| Compound | Symmetry | Case | Functional | Remark | Result |
|---|---|---|---|---|---|
| ruthenium monosilicide | Pm-3m | vacancy-mediated migration of Hf, on Ru's site, paired with a vacancy of Ru | PBEsol on r²SCAN geometries | not checked against measurements; may not be converged with the cell's size | solute–vacancy binding enthalpy at 0 K (positive when the pair is bound) 0.27 eV |
| Si-site P complexed with H in the vicinity of the interface between SiO2 and basal-plane 4H-SiC | - | 0.8 Å into the 4H-SiC from interface 1, the Si face, (0001), of 4H-SiC against SiO2 | r2SCAN | one site in one model; this method missed its lab check | equilibrium Si-H bond length, charge state +1 1.482 Å; harmonic-approximation Si-H stretch wavenumber ν̃ at q = +1 2219 cm-1; anharmonic Si-H stretch wavenumber, charge state +1 2153 cm-1; harmonic Si–D stretching frequency, charge state +1 1597 cm-1; anharmonic Si-D stretch wavenumber at charge state +1 1562 cm-1 |
| aqueous-phase reaction of H2O with SiF3-Si(OH)3 (Si cluster model) that breaks the Si-Si bond | - | 3 further explicit waters, in pure water, associative path | PBE0-D3(BJ)/SMD//B3LYP-D4 | this method missed its lab check | G_rel of the reactant complex (RC) at 25 °C, with the infinitely separated reactants set to zero -3.6 kJ mol⁻¹; ΔG_TS1 vs. isolated reactants (Si–O bond making plus 2 H transfers, T = 25 °C) 35.0 kJ mol⁻¹; ΔG(INT) vs. separated reactants (adduct, 25 °C) 8.3 kJ mol⁻¹; TS2 free energy referenced to the infinitely separated reactants (Si–Si bond rupture and H transfer, 25 °C) 89.6 kJ mol⁻¹; Gibbs energy ΔG of the post-reactive complex relative to the reactants at infinite separation (25 °C) -106.3 kJ mol⁻¹ |
| Si(100)-(2×1):I with one I per dimer atom | - | etch step (*Si)2(*SiI)SiI + H2O(g) + H2O(g) → (*Si)2(*SiI)Si(OH) + HI(g) + H2O(g) (H2O replacing I, with a second H2O as the proton's relay), 1.18 nm² cell | r²SCAN+rVV10 | includes the strain of a crowded layer | outward dipole moment of the cell at the TS relative to the unreacted surface -0.17 e Å; Hirshfeld (stockholder) charge of the reacting silicon atom in the activated complex 0.14 e; Hirshfeld (stockholder) charge of the reacting iodine atom in the activated complex -0.31 e; shift in the out-of-plane dipole per cell relative to the pre-step surface (positive toward vacuum, after reaction and loss of any volatile product) 0.01 e Å |
| zirconium nitride | Fm-3m | V_N–P complex, P next to 6 Zr | r2SCAN | - | QTAIM atomic charge q(P) -1.81 e; phosphorus atomic volume V from Bader partitioning 18.6 Å^3 |
| surface reaction MoCl5_ads → MoCl4_ads + Cl_ads on tetragonal MoSi2(110) terminated by both Mo and Si atoms | - | - | rev-vdW-DF2 | this method puts whole depositions too far uphill | ΔEr (each adsorbed species calculated separately) -0.53 eV |
| an O vacancy with added H near the interface of amorphous HfO2 on amorphous SiO2 | - | 2.7 Å into the amorphous HfO2 from interface 1 | HISS | one site in one model; includes a wider rearrangement of the stack; a lower structure may be missing; the passivant doesn't stay bonded at the defect; a nearby site is lower; a lower state of another sort isn't counted; not checked against measurements | binding energy with respect to atomic H (positive = exothermic binding) at EF = EV of amorphous HfO2 5.51 eV; binding energy Eb referenced to an isolated H atom, positive for a bound state, for the Fermi level at the middle of the amorphous HfO2 band gap 2.33 eV |
| bixbyite indium oxide | Ia-3 | Mo atom occupying an In lattice site adjacent to an Al atom occupying an In lattice site, in its lowest form at each charge | r2SCAN | the supercell may bias an open shell's anisotropy; not checked against measurements | biaxial strain coefficient of the defect formation energy ((001) plane, tensile positive), lowest value over all orientations, charge state +1, Fermi energy at the valence-band edge 155 meV/%; biaxial strain coefficient of the defect formation energy ((001) plane, tensile positive), highest value over all orientations, charge state +1, Fermi energy at the valence-band edge 175 meV/%; dE_f/dε for uniaxial stress ∥ [110] (ε > 0 in tension, q = +1, EF = E_VBM, min. over orientations) 41 meV/%; upper limit over orientations of the formation energy vs. tensile strain slope, uniaxial stress along [110], charge +1, Fermi energy at the valence band edge 77 meV/% |
| *CH3C(CH)(CH3)NH2 + *O → *CH3C(C)(CH3)NH2 + *OH on W(110) | - | - | rev-vdW-DF2 | this method missed its lab check | Ea relative to separately adsorbed reactants 1.33 eV |
| normal spinel magnesium aluminate | - | C atom occupying an Al lattice site | HSE06 | a further charge may be stable; this method missed its lab check | lowest stable net charge -3 e |
| adsorbed Al(C2H5)2F on the Al-terminated ZrAl3(110) slab in the D0₂₃ structure | - | - | optB88-vdW//rev-vdW-DF2 | the same calculation in rev-vdW-DF2 missed its lab check; some starts fell apart, so it may be short-lived | binding energy to the surface (negative if bound) -1.69 eV; ΔE_form (ref. Al(s), CH4(g), HF(g), H2(g)) -0.43 eV |
| step N2H4* → NH2NH* + H* on DMPD-precovered Ru(10-15) (1.2 DMPD/nm²) | - | 1.69 nm² cell, dmpd: 2,4-dimethylpentadienyl | optB88-vdW//rev-vdW-DF2 | the same calculation in rev-vdW-DF2 missed its lab check on clean surfaces' barriers; the clean surface's cell may differ in width | change in transition-state energy from the clean surface, with both energies relative to the gas 0.18 eV |
| O dangling bond (backed by one Si) with added H near the interface of SiO2 on Si(111) (model 2) | - | 0.7 Å into the amorphous SiO2 from interface 2 | r2SCAN | one site in one model; shallow levels aren't counted; a lower structure may be missing | charge state stable for all Fermi levels in the Si band gap 0.00 e |
| the reaction CH3CH(CH3)OH* → CH3CH(CH3)O* + H* on Mo(110) precovered with 2.3 acac per nm² | - | 1.75 nm² cell, acac: acetylacetonate | RPBE//rev-vdW-DF2 | the layer has a lower arrangement that the search missed; the clean surface's cell may differ in width | change in transition-state energy from the clean surface, with both energies relative to the gas 0.71 eV |
| amorphous InGaO_x (In/Ga = 1/2) | - | Ga atom (with a share of the trapped electrons; neighbours O at 1.85, 1.90 and 1.96 Å; nearest metal In at 2.70 Å; 1.51 Å from the defect) at an O vacancy (charge 0; the missing O was bonded to 1 In and 2 Ga; nearest metals Ga at 1.5 Å, In at 1.9 Å, Ga at 2.4 Å, In at 3.2 Å and Ga at 3.6 Å) | r2SCAN | a learned potential made the glass | gain ΔNs in sphere-integrated s-state occupation, referenced to the same atom in the defect-free system 0.07 |
| the reaction CH3OH* → CH3* + OH* on Ir(211) precovered with 12.8 F per nm² | - | 1.09 nm² cell | r²SCAN+rVV10//rev-vdW-DF2 | not checked against measurements; the layer rearranges into a higher form than its reference, and a lower one may exist | ΔEr (each adsorbed species calculated separately) 0.17 eV |
| planar-constrained hexagonal h-Al0.75Sc0.25N doped with Zr on 6.25% of cation sites and charge-balanced by 2.08% cation vacancies | - | clamped to the wurtzite phase's (0001) plane at +3% biaxial strain, one quasi-random Al32Sc12Zr3N48 cell | r²SCAN+rVV10 | - | mean atomic charge of Al from Bader analysis 2.51 e; mean atomic charge of Sc from Bader analysis 1.88 e; mean atomic charge of Zr from Bader analysis 2.31 e; mean atomic charge of N from Bader analysis -2.29 e |
| aqueous Ge(OH)-OGeOH + OH⁻ reaction (Ge–O cleavage, GeO cluster model) | - | 3 further explicit waters, etchant at 1 mol/L, associative path | LC-ωPBE-D3(BJ)/SMD//B3LYP-D4 | this method missed its lab check; the change with temperature is unreliable | log10 of the per-bond transition state theory rate in s⁻¹ at 80 °C in 1 M etchant 1.7 |
| amorphous InGaZnO4 with 6.9 OH per nm² | - | reaction O-H* + AlEt3 → O-AlEt2* + C2H6 (first ligand exchange), 1.16 nm² cell | r²SCAN+rVV10 | one patch of a glass that a learned potential made | TS bond length of the new H-C bond 1.43 Å; TS bond length of the new Al-O bond 2.81 Å; saddle-point distance R(O···H) of the bond broken in the reaction 1.21 Å; saddle-point distance R(Al···C) of the bond broken in the reaction 2.14 Å; lower bound on the magnitude of the unstable-mode frequency at the transition state 921 cm-1 |
| reaction [Co(H2O)6]³⁺ + C5H7O2⁻ ⇌ [Co(C5H7O2)(H2O)4]²⁺ + 2 H2O in aqueous solution | - | ligand, in any protonation state: acetylacetonate | r²SCAN-D4/SMD//B3LYP-D4 with 12 explicit outer waters | the same calculation in ωB97M-V/SMD missed its lab check; the method's mean absolute error on like measurements is 2.9 log units | log stability constant (log₁₀ K) at 25 °C 20.3 |
| gaseous Cr(CO)4 | - | name: tetracarbonylchromium | CCSD(T)//ωB97X-D3(BJ) | - | vertical IP 8.13 eV; adiabatic electron affinity EA_ad 1.80 eV |
| W monomer on Cu(100) with a quarter of the first-layer atoms replaced by Co | - | - | PBEsol | a lower site may have been missed; the adatom is metastable, as it's lower once it enters or rearranges the surface; functionals disagree on its spin; the added element's arrangement is assumed | distance to the closest Co atom at the energetically most favorable site 2.09 Å; adsorption height at the most stable site, measured from the clean surface's topmost atom 1.44 Å; Bader charge in the ground-state adsorption site 0.37 e; abs(ms) of the adatom from Hirshfeld partitioning, lowest-energy adsorption site 0.55 μ_B |
| a-InGaZnO (In:Ga:Zn = 5:1:6) | - | Zn atom (with a share of the trapped electrons; neighbours O at 1.96, 2.04 and 2.07 Å; nearest metal Zn at 2.36 Å; 3.18 Å from the defect) at interstitial H (charge -1; as a hydroxyl; nearest metals Zn at 2.3 Å, In at 2.5 Å, Ga at 2.8 Å, In at 3.0 Å and Zn at 3.2 Å) | r2SCAN | such values missed their lab check; a learned potential made the glass; it may ionize in a larger cell; metals trap two of the electrons, and in HSE06 such forms are almost never as stable as charge +1; includes a lasting rearrangement of the glass | ⁶⁷Zn NQCC (C_Q) -19.3 MHz; η (EFG) 0.55 |
| α-cristobalite SiO2(101) at a surface fluorine density of 4.9 nm⁻² | - | ligand transfer F* + SiF2Cl2 → Cl* + SiF3Cl, which hands Cl to a top Si atom (originally bonded to 3 O and 1 F), 1.63 nm² cell | HSE06-D3(BJ)//r²SCAN+rVV10 | r2SCAN+rVV10 missed its lab check on barriers | barrier height measured from the adsorbed state 2.03 eV; relative energy of the transition state, with the separated reactants as zero 1.65 eV; reverse barrier from the adsorbed products 1.93 eV; Ea,overall (largest rise from any state to a later one, incl. desorption) 2.03 eV |
| NH-decorated O vacancy near the interface of amorphous Al2O3 on a β-Ga2O3(-201) substrate | - | 1.1 Å into the β-Ga2O3 from interface 1 | r2SCAN | one site in one model; a metastable level in HSE06; the passivant doesn't stay bonded at the defect; includes a wider rearrangement of the stack; the same calculation in HSE06 missed its lab check | thermodynamic transition level ε(+2/+1) relative to the β-Ga2O3 VBM 1.07 eV; thermodynamic transition level ε(+1/0) relative to the β-Ga2O3 VBM 0.25 eV |
| reaction HfH(cyclo[CCHCHCHCH])CpCl* → Hf(cyclo[CCHCHCHCH])CpCl* + H* on Hf/N-terminated HfN(100) | - | - | optB88-vdW//rev-vdW-DF2 | this method puts whole depositions too far uphill | ΔEr (each adsorbed species calculated separately) 0.44 eV |
| β-ZrF4(100) plus one ZrF4 formula unit | - | ligand transfer F* + SiCl4 → Cl* + SiFCl3, which hands Cl to the added Zr atom (originally bonded to 6 F; already with 2 Cl in place of as many F), 1.54 nm² cell | transition-state theory on rev-vdW-DF2//r²SCAN+rVV10 | r2SCAN+rVV10 missed its lab check on barriers | log10 of the reaction rate per free site (s⁻¹) from the gas at 1 Torr and 150 °C -5.9; log10 of the reaction rate per free site (s⁻¹) from the gas at 1 Torr and 250 °C -4.7; log10 of the reaction rate per free site (s⁻¹) from the gas at 1 Torr and 350 °C -3.9; log10 k_ads→TS (s⁻¹) at 150 °C, adsorbed state as reactant 1.7; log10 k_ads→TS (s⁻¹) at 250 °C, adsorbed state as reactant 3.6; log10 k_ads→TS (s⁻¹) at 350 °C, adsorbed state as reactant 4.8 |
| amorphous In-Zn oxide (In:Zn = 1:5) | - | Zn atom (neighbours O at 1.93, 2.00 and 2.07 Å; H at 1.62 Å; nearest metal Zn at 2.57 Å; 1.62 Å from the defect) at an O vacancy holding one H (charge +1; as H on metal; the missing O was bonded to 4 Zn; nearest metals Zn at 1.9 Å, Zn at 2.0 Å, Zn at 2.1 Å, Zn at 3.1 Å and Zn at 3.1 Å) | HSE06 on r²SCAN geometries | such values missed their lab check; a learned potential made the glass | ⁶⁷Zn NQCC (C_Q) 19.0 MHz; η (EFG) 0.32 |
| pristine anatase TiO2(101) | - | ordered monolayer of the carboxylic acid C12H25NO2 (R-COOH → RCOO* + H*, R = 11-aminoundecyl, H* on a surface anion), 3.45 molecules per nm², 2 per cell | rev-vdW-DF2 | not checked against measurements | energy of reaction per attached molecule starting from the unfunctionalised substrate and the gas (negative if downhill) -2.19 eV; energy change per unit area on reaction of the gas with the uncoated surface (negative if energy is released) -7.5 eV/nm² |
| AlN(10-10), with one NH2 on each top Al and one H on each top N | - | band of the Al-N stretch of NH2 bonded to Al (2 modes per cell) at the reacting site before the step N-H* + SiMe3(NMe2) → N-SiMe3* + HNMe2, 0.9 nm² cell | r²SCAN+rVV10 | - | intensity-weighted mean harmonic frequency 733 cm-1; ν̃_harm with H replaced by ²H 706 cm-1 |
| a bilayer of GaSe-type Ga2SeTe (Se-Ga-Ga-Te from the bottom) on ZrSe2 in AbC AccA stacking | - | sites lettered from the bottom, anions in capitals, strained to a common lattice | r²SCAN+rVV10 | not checked against measurements | interlayer spacing d (between the facing atomic planes) 3.179 Å; change in electrostatic potential from the bottom vacuum to the top vacuum 386.2 mV; interlayer shear mode frequency in the rigid-layer approximation 14.1 cm-1; layer-breathing mode (LBM) frequency for rigid layers 27.8 cm-1; 2D electron density lost by the bottom layer to the top layer -1.41 ×10¹² cm⁻² |
| β-Si3N4(0001) with surface densities of 6.0 nm⁻² for NH2 and 6.0 nm⁻² for NH | - | band of the N-H stretch of hydrogen-bonded NH2 bonded to Hf and Si (the higher in wavenumber of 2 such; one mode per cell) at the reacting site before the step N-H* + N-Hf(NH2)3* → (N)2Hf(NH2)2* + NH3 (earlier: HfCl4 binds at N-H and loses Cl as HCl, then NH3 replaces the grafted group's Cl with NH2, releasing HCl (three times)), 1.5 nm² cell | PBEsol | not checked against measurements; rough, from few k-points | IIR per cell (in-plane, x + y) 460 km/mol |